Si DB with Si_2O backbonding near the HfSiO$_4$/Si(001) interface, 0.6 Å into the Si from interface 2, the lower (001) face of Si against HfSiO4, total charge 0, reaction: Si-H → bare Si + H on a nearby anion; r2SCAN + transition-state theory with a kT/h prefactor (remark: one path at one site in one model; the same calculation in HSE06 missed its lab check); decadic logarithm of the forward rate constant in 1/s, corrected for zero-point energy, at 125 °C -18.7; decadic logarithm of the forward rate constant in 1/s, corrected for zero-point energy, at 400 °C -5.5; log10(k$_{rev}$/s⁻¹) with zero-point energy correction at 125 °C 6.5; log10(k$_{rev}$/s⁻¹) with zero-point energy correction at 400 °C 9.4